Calculated properties

1. O26Sn7Ti6 (C2/c), gap: HSE06, wavelength: 589, thickness: 500: r2SCAN with independent particles and HSE06's gap, at 589 nm refractive index at 589 nm, if that lies below the direct gap 2.20, birefringence at 589 nm, if that lies below the direct gap 0.047
2. BiLaO10Tc2 (P1), gap: HSE06, wavelength: 589, thickness: 500: r2SCAN with independent particles and HSE06's gap, at 589 nm refractive index at 589 nm, if that lies below the direct gap 2.27, birefringence at 589 nm, if that lies below the direct gap 0.047
3. cubic BaTiO3 (Pm-3m), gap: HSE06, wavelength: 589, thickness: 500: r2SCAN with independent particles and HSE06's gap, at 589 nm refractive index at 589 nm, if that lies below the direct gap 2.41, birefringence at 589 nm, if that lies below the direct gap 0.000
4. B3NaSe5 (Pna2_1), gap: HSE06, wavelength: 589, thickness: 500: r2SCAN with independent particles and HSE06's gap, at 589 nm refractive index at 589 nm, if that lies below the direct gap 2.40, birefringence at 589 nm, if that lies below the direct gap 0.249